{"compound": "monoclinic GdSc₂Se₄", "space_group": "P2/m", "method": "hybrid DFT (HSE06)", "computed band gap [eV]": 0.00}
{"compound": "monoclinic As₃Ba₅", "space_group": "C2/m", "method": "hybrid DFT (HSE06)", "computed band gap [eV]": 0.00}
{"compound": "monoclinic Br₆CaRbTi", "space_group": "C2/c", "method": "hybrid DFT (HSE06)", "computed band gap [eV]": 2.68}
{"compound": "tetragonal AsCu₃Te₄", "space_group": "I4̄2m", "method": "hybrid DFT (HSE06)", "computed band gap [eV]": 0.00}